Simulation summary

Formula, Symmetry, System, Functional, Remark, Result
trigonal BaZrN2O8, P-3m1, -, HSE06, without LO-TO splitting, highest optical phonon frequency at Γ 1141 cm⁻¹
Ge3CO8, P1, on the lattice of Si3CO8, r2SCAN, -, lowest zone-centre optic mode frequency (negative when imaginary) 25.41 cm⁻¹
cubic Ni3AgN, Pm-3m, (001) in-plane biaxial strain of -3%, r2SCAN, -, lowest zone-centre optic mode frequency (negative when imaginary) 142.0 cm⁻¹
chalcopyrite ZnSnP2, -, -, HSE06, -, lowest zone-centre optic mode frequency (negative when imaginary) 86.53 cm⁻¹
tetragonal K3In2I5, I4/mmm, -, PBEsol, without LO-TO splitting, highest optical phonon frequency at Γ 118 cm⁻¹
InZrCu4, F-43m, -, PBEsol, -, formation energy per atom -0.2 eV/atom
tetragonal Mn3Co4Sn, I4/mmm, -, HSE06, doubtful, cell volume per atom 14 Å^3/atom
cubic Sc6TaSbO2, Fm-3m, -, HSE12s, -, νH 0.348; polycrystalline longitudinal elastic wave velocity vl 5.266 km s⁻¹; vt (polycrystal) 2.542 km s⁻¹; Debye temperature from elastic wave velocities 327.8 K